Computed values

Calculations on Mg3Ru3Ga2B (P-62m) with PBEsol yield a density of states within about 0.4 eV of the Fermi level of 0.543 states/eV per atom.

Calculations on a neutral Mg-on-Cu antisite (6-fold site) in MgCu2O4 (Imma) (28-atom cell) with HSE06 (remark: doubtful) yield a net spin moment of the cell of 5.001 μB and a largest spin moment on one atom of 0.924 μB.

With PBEsol, we obtain for a neutral missing In atom in UPdIn (#157) (27 atoms/cell) a density of states within about 0.4 eV of the Fermi level of 2.238 states/eV per atom, a spin polarisation near the Fermi level of 67.19 %, a net spin moment of the cell of 21.43 μB and a largest spin moment on one atom of 2.137 μB.

With r²SCAN+rVV10, we obtain for Ti5NbMo4Co2 (I4/mmm) a computed band gap of 0.00 eV.

Calculations on the (010) surface of CsK2Br3 (Immm) (3.4 Å film) with r2SCAN yield an ionization energy of 5.99 eV.

Calculations on Ga substituting for Pt (site 1 of 3) in TaPt3Se6Te2 (P3m1) (1 in 9) with BEEF-vdW yield a density of states within about 0.4 eV of the Fermi level of 0.401 states/eV per atom.

Calculations on VSiO3 (C2/c) with HSE06 (remark: not the ground state) yield a largest spin moment on one atom of 2.445 μB.

With HSE06, we obtain for the (1 1 0) surface of Ca3SnSe4 (#123) (5.9 Å slab) a surface energy of 0.30 J/m².

With optB88-vdW, we obtain for Cu incorporated on the Pt sublattice in Pt3In2 (#194) (sublattice concentration 1/24) a density of states within about 0.4 eV of the Fermi level of 0.231 states/eV per atom.

Calculations on Pb3TeO4I2 (#38) with HISS+SOC yield a computed smallest direct gap of 2.860 eV.

With MACE-MPA-0 (machine-learned potential), we obtain for the (010) surface of Na2CrF4 (P21/c) (18.7 Å film) a surface energy of 0.40 J/m².

With PBEsol, we obtain for Ta substituting for Hf in HfTi4N5 (I4/mmm) (1 in 5) a density of states within about 0.4 eV of the Fermi level of 0.408 states/eV per atom.